Simulation summary

compound, case, theory, remark, result
"free-standing ZrO2 slab (parent phase: antipolar orthorhombic Pbca, orientation: (100), cation layers: 6)", "indexed on a 10.1 × 5.3 × 5.1 Å cell, with 2 HF taken up on each face per 27 Å² cell", HSE06 on r²SCAN+rVV10 geometries, not checked against measurements; sensitive to the arrangement of H; the k-mesh can miss a band edge, ionisation energy (mean of both faces) 8.89 eV; electron affinity (mean of both faces) 3.28 eV; calculated band gap (counting any surface states) 5.6 eV
"freestanding HfO2 membrane with (110) faces and 8 cation layers, derived from the monoclinic P21/c polymorph", with 2 × (O replaced by 2 F) on each face per 38 Å² cell, r²SCAN+rVV10, the same calculation in HSE06 missed its lab check; the k-mesh can miss a band edge, "ionisation energy (from the bulk band edge, mean of both faces) 9.83 eV"
a free-standing (111) film of 5 cation layers cut from monoclinic (P21/c) Hf0.5Zr0.5O2, "Hf and Zr in alternate planes, with 1 × (3 O replaced by 2 N) on each face per 49 Å² cell", one-shot HSE06 on r²SCAN+rVV10 orbitals and geometries, not checked against measurements; the k-mesh can miss a band edge, ionisation energy (face with the higher vacuum level) 6.76 eV; ionisation energy (face with the lower vacuum level) 6.67 eV; electron affinity (face with the higher vacuum level) 2.09 eV; electron affinity (face with the lower vacuum level) 2.01 eV; calculated band gap (counting any surface states) 4.7 eV
unsupported (11-20) slab of corundum-type α-Al2O3 (space group R-3c) containing 6 cation layers, "indexed on a 4.8 × 4.8 × 13.0 Å cell, at +2% biaxial strain, bare", one-shot HSE06 on r²SCAN+rVV10 orbitals and geometries, not checked against measurements; the k-mesh can miss a band edge, ionisation energy (mean of both faces) 8.01 eV; electron affinity (mean of both faces) 3.06 eV; calculated band gap (counting any surface states) 5.0 eV
unsupported (100) thin film of β-phase (C2/m) Ga2O3 with a thickness of 6 cation layers, "indexed on a 12.2 × 3.0 × 5.8 Å cell, 2×1 cell, with 1 NH3 taken up on each face per 35 Å² cell", one-shot HSE06 on r²SCAN+rVV10 orbitals and geometries, not checked against measurements; sensitive to the arrangement of H; the k-mesh can miss a band edge, ionisation energy (mean of both faces) 5.54 eV; electron affinity (mean of both faces) 1.48 eV; calculated band gap (counting any surface states) 4.1 eV
a free-standing (100) film of 6 cation layers cut from rutile (P42/mnm) TiO2, "at -2% biaxial strain, bare", one-shot HSE06 on r²SCAN+rVV10 orbitals and geometries, this method missed its lab check; the k-mesh can miss a band edge, "ionisation energy (from the bulk band edge, mean of both faces) 8.57 eV"